DFT results

compound; symmetry; case; functional; remark; result
PbSi7C8; P3m1; +0.75% uniaxial strain along [0001]; LDA; -; volume 11 Å³ per atom
Pt2NCl; P-4m2; -; PET-OMat-S (machine-learned potential); without LO-TO splitting; top optical phonon 709 cm⁻¹